When dicobalt hexacarbonyl tert-butylacetylene adsorbed on hydroxylated β-Ga2O3(010), with 5.8 terminal OH and 5.8 bridging OH per nm² (coverage 0.73 per nm², intact) is calculated with r2SCAN+rVV10, the shortest nonbonded distance from adsorbate O to surface Ga is 2.66 Å, the largest change in Co-C bond length on adsorption is -0.030 Å and the largest change in C-O bond length on adsorption is 0.011 Å.